Calculated properties

orthorhombic HfZr2CoRh2Al3 [No. 38] | DFT-r2SCAN | principal EFG component Vzz at the Hf site 8.92 ×10²¹ V/m² | asymmetry parameter of the electric field gradient at Hf 0.19 | Hf quadrupolar coupling magnitude 727 MHz | highest pure quadrupole resonance frequency of hafnium 155 MHz | principal EFG component Vzz at the Zr site 3.15 ×10²¹ V/m² | asymmetry parameter of the electric field gradient at Zr 0.19
trigonal YCo2ZnGe2 [No. 164] | DFT-r2SCAN | Fermi-level DOS projected onto Y 4d orbitals (per eV per Y atom) 0.44 | Fermi-level DOS projected onto Co 3d orbitals (per eV per Co atom) 0.94 | Fermi-level DOS projected onto Zn 3d orbitals (per eV per Zn atom) 0.014 | Fermi-level DOS projected onto Ge 4s orbitals (per eV per Ge atom) 0.025 | Fermi-level DOS projected onto Ge 4p orbitals (per eV per Ge atom) 0.22
monoclinic MnTiSe4 [No. 12] | r2SCAN+rVV10 | modulus of rigidity 19.6 GPa | E-modulus 49.4 GPa | Poisson ratio 0.26 | ρ_calc 5.37 g/cm^3 | inverse volume compressibility 27.3 GPa | universal anisotropy 3.3
monoclinic CdCoGe2O6 [No. 15] | r2SCAN+U | average spin moment per Co atom including induced moments 3 μB
orthorhombic FeInUS3 [No. 63] | DFT-r2SCAN | saturation magnetisation μ_0M_s 0.081 T | degree of spin polarisation at the Fermi energy -100 %
ZrCoPt2 [P4/mmm] | DFT-r2SCAN | intraband plasma frequency 2.98 eV | RMS Fermi velocity 4.37 ×10⁵ m/s | product of resistivity and mean free path 32.1 ×10⁻¹⁶ Ω m² | ωp,min 2.49 eV | maximum plasma frequency 3.19 eV | ρ × λ (best axis) 26.1 ×10⁻¹⁶ Ω m²
monoclinic Bi2CuRuO6 [No. 14] | DFT-HSE06 | theoretical VBM–CBM gap 1.48 eV
triclinic Cu2Co(AsO4)2 [No. 2] | r2SCAN+U | V/N 11.9 A^3/atom